DFT results

1. gas-phase dissociative ionization e⁻ + AlMe3(NMe3) → AlMe2(NMe3) + CH3⁺ + 2 e⁻: B2GP-PLYP-D3(BJ)//ωB97X-D3(BJ) (remark: not checked against measurements) thermochemical threshold energy at 0 K 13.40 eV
2. gas-phase dissociative ionization e⁻ + MgMe → Mg⁺ + CH3 + 2 e⁻: CCSD(T)//ωB97X-D3(BJ) (remark: not checked against measurements) thermochemical threshold energy at 0 K 8.64 eV
3. gas-phase dissociative electron attachment e⁻ + SiF3(OMe) → SiF2(OMe) + F⁻: r2SCAN-D4//ωB97X-D3(BJ) (remark: not checked against measurements) thermochemical threshold energy at 0 K 3.57 eV
4. TiCl + H⁺ + 2e⁻ channel in the electron ionization of gas-phase TiHCl: r2SCAN-D4//ωB97X-D3(BJ) (remark: not checked against measurements) thermochemical threshold energy at 0 K 16.29 eV
5. reaction MoO₂Cl(g) + e⁻ → MoO₂⁺(g) + Cl⁻(g) + e⁻: B2GP-PLYP-D3(BJ)//ωB97X-D3(BJ) (remark: not checked against measurements; spin-contaminated) thermochemical threshold energy at 0 K 9.72 eV
6. gas-phase dissociative ionization e⁻ + TiEtCl2 → TiCl2 + C2H5⁺ + 2 e⁻: PBE0-D3(BJ)//ωB97X-D3(BJ) (remark: not checked against measurements) thermochemical threshold energy at 0 K 10.49 eV
7. Rh(NH₂) + F⁺ + 2e⁻ channel in the electron ionization of gas-phase RhF(NH₂): B2GP-PLYP-D3(BJ)//ωB97X-D3(BJ) (remark: not checked against measurements; a ground state's spin is unsure) thermochemical threshold energy at 0 K 21.55 eV
8. gas-phase ion-pair formation e⁻ + SiH2(OMe2) → SiH2⁻ + Me2O⁺ + e⁻: ωB97M-V//ωB97X-D3(BJ) (remark: not checked against measurements) thermochemical threshold energy at 0 K 9.59 eV
9. reaction TaOBr(g) + e⁻ → TaO⁺(g) + Br⁻(g) + e⁻: r2SCAN-D4//ωB97X-D3(BJ) (remark: not checked against measurements; a ground state's spin is unsure) thermochemical threshold energy at 0 K 8.48 eV
10. gas-phase dissociative electron attachment e⁻ + InMe2(NSi2H6) → InMe(NSi2H6)⁻ + CH3: CCSD(T)//ωB97X-D3(BJ) (remark: not checked against measurements) thermochemical threshold energy at 0 K 0.50 eV
11. the gas-phase dissociative electron attachment e⁻ + CuH → Cu⁻ + H: PBE0-D3(BJ)//ωB97X-D3(BJ) (remark: not checked against measurements) thermochemical threshold energy at 0 K 1.46 eV
12. gas-phase dissociative ionization e⁻ + Zr(iPr)(OMe)3 → Zr(iPr)(OMe)2 + OCH3⁺ (rearranged) + 2 e⁻: PBE0-D3(BJ)//ωB97X-D3(BJ) (remark: not checked against measurements) thermochemical threshold energy at 0 K 12.22 eV
13. gas-phase ion-pair formation e⁻ + InCl(OEt) → In(OEt)⁺ + Cl⁻ + e⁻: PBE0-D3(BJ)//ωB97X-D3(BJ) (remark: not checked against measurements) thermochemical threshold energy at 0 K 6.66 eV
14. the gas-phase dissociative electron attachment e⁻ + HCNH → HNC + H⁻, parent molecule: iminomethyl radical: ωB97M-V//ωB97X-D3(BJ) (remark: not checked against measurements) thermochemical threshold energy at 0 K 0.55 eV
15. gas-phase DEA reaction TaH₂Cl₃ + e⁻ → TaHCl₃ + H⁻: CCSD(T)//ωB97X-D3(BJ) (remark: not checked against measurements) thermochemical threshold energy at 0 K 1.85 eV
16. e + Sb(SiH₃)₂ → SiH₃ + Sb(SiH₃)+ + 2e (dissociative ionization, gas phase): r2SCAN-D4//ωB97X-D3(BJ) (remark: not checked against measurements) thermochemical threshold energy at 0 K 10.64 eV
17. polar dissociation of an isolated HfF₄(CO) molecule to HfF₄⁻ and CO⁺ by electron impact: r2SCAN-D4//ωB97X-D3(BJ) (remark: not checked against measurements) thermochemical threshold energy at 0 K 13.72 eV
18. gas-phase electron-impact dissociative ionization e + MoCl₄ → MoCl₃⁺ + Cl + 2e: B2GP-PLYP-D3(BJ)//ωB97X-D3(BJ) (remark: not checked against measurements) thermochemical threshold energy at 0 K 12.34 eV
19. gas-phase ion-pair formation e⁻ + InH2(tBu) → InH2⁻ + tBu⁺ + e⁻: B2GP-PLYP-D3(BJ)//ωB97X-D3(BJ) (remark: not checked against measurements) thermochemical threshold energy at 0 K 7.63 eV
20. gas-phase dissociative attachment (e + CH₂FCF₂ → CH₂F + CF₂⁻), parent molecule: 1,1,2-trifluoroethyl radical: B2GP-PLYP-D3(BJ)//ωB97X-D3(BJ) (remark: not checked against measurements) thermochemical threshold energy at 0 K 2.20 eV
21. gas-phase dissociative electron attachment e⁻ + GeMe2Br2 → GeMe2Br + Br⁻: PBE0-D3(BJ)//ωB97X-D3(BJ) (remark: not checked against measurements) thermochemical threshold energy at 0 K 0.35 eV
22. the gas-phase dissociative ionization e⁻ + ZrI → Zr⁺ + I + 2 e⁻: CCSD(T)//ωB97X-D3(BJ) (remark: not checked against measurements; includes a large, rough spin-orbit shift; a ground state's spin is unsure; an atom's spin-orbit lowering may be too small) thermochemical threshold energy at 0 K 9.65 eV
23. reaction GeClBr₃(g) + e⁻ → GeBr₃⁺(g) + Cl⁻(g) + e⁻: PBE0-D3(BJ)//ωB97X-D3(BJ) (remark: not checked against measurements) thermochemical threshold energy at 0 K 8.20 eV
24. gas-phase dissociative ionization e⁻ + Mo(MeCp)(CO) → Mo(CO) + MeCp⁺ + 2 e⁻: r2SCAN-D4//ωB97X-D3(BJ) (remark: not checked against measurements; a ground state's spin is unsure) thermochemical threshold energy at 0 K 11.63 eV
25. the gas-phase dissociative ionization e⁻ + SiH3Cl → SiH2Cl + H⁺ + 2 e⁻: B2GP-PLYP-D3(BJ)//ωB97X-D3(BJ) (remark: not checked against measurements) thermochemical threshold energy at 0 K 17.39 eV
26. gas-phase electron-impact dissociative ionization e + SnF₂Br₂ → SnFBr₂⁺ + F + 2e: r2SCAN-D4//ωB97X-D3(BJ) (remark: not checked against measurements) thermochemical threshold energy at 0 K 13.26 eV
27. gas-phase electron-impact dissociative ionization e + LaOCl → LaO⁺ + Cl + 2e: ωB97M-V//ωB97X-D3(BJ) (remark: not checked against measurements) thermochemical threshold energy at 0 K 10.12 eV
28. gas-phase dissociative electron attachment e⁻ + VO(OiPr)3 → V(OiPr)3⁻ + O: PBE0-D3(BJ)//ωB97X-D3(BJ) (remark: not checked against measurements) thermochemical threshold energy at 0 K 5.09 eV
29. gas-phase dissociative ionization e⁻ + SiMe2(NC4H8) → SiMe(NC4H8) + CH3⁺ + 2 e⁻, ligand: pyrrolidino: B2GP-PLYP-D3(BJ)//ωB97X-D3(BJ) (remark: not checked against measurements) thermochemical threshold energy at 0 K 11.79 eV
30. the gas-phase dissociative electron attachment e⁻ + ZrCl2(OMe) → ZrCl2 + OCH3⁻: B2GP-PLYP-D3(BJ)//ωB97X-D3(BJ) (remark: not checked against measurements) thermochemical threshold energy at 0 K 3.86 eV
31. SiO(OH) + Cl⁺ + 2e⁻ channel in the electron ionization of gas-phase SiOCl(OH): r2SCAN-D4//ωB97X-D3(BJ) (remark: not checked against measurements) thermochemical threshold energy at 0 K 17.44 eV
32. gas-phase dissociative ionization e⁻ + IrCp(N2) → IrCp⁺ + N2 + 2 e⁻: ωB97M-V//ωB97X-D3(BJ) (remark: not checked against measurements) thermochemical threshold energy at 0 K 7.77 eV